Q: What does transition-state theory on optB88-vdW//r²SCAN+rVV10 give for the reaction [C6H4N3]* + Hf(NMe2)4 → NMe2* + [C6H4N3]Hf(NMe2)3 (Hf(NMe2)4 = tetrakis(dimethylamido)hafnium) at a full inhibitor layer of benzotriazole (bound by benzotriazole + OH* → C6H4N3* + H2O; 2.1 per nm²), less one molecule per cell, on non-crystalline SiO2 with 4.1 surface OH groups per square nanometer (10 Pa gas pressure, 1.45 nm² cell) (remark: not checked against measurements; an unconfirmed saddle; one patch of a glass that a learned potential made; the reference layer relaxed to a lower form; the slab has a lower form; with estimated vibrations)?
A: The Arrhenius parameter Ea for the rate constant from the adsorbed state at 250 °C is 0.39 eV, the log10 of the surface reaction rate constant relative to the adsorbed state, k in s⁻¹, T = 250 °C is 9.4, the log10(k_−1/s⁻¹) for the reverse step at 250 °C is 2.1 and the log10 of the reactive uptake coefficient at 250 °C is -1.0.